Simulation summary

trigonal BC4N (space group P3m1) was studied in hybrid DFT (HSE06), where its volume equals 6 Å³ per atom.
Within the RPA on formation and cohesion (on PBEsol's orbitals), tetragonal La-Rh-Cd compound La2Rh2Cd (space group P4/mbm) is found to have a formation energy by the RPA of -0.53 eV per atom.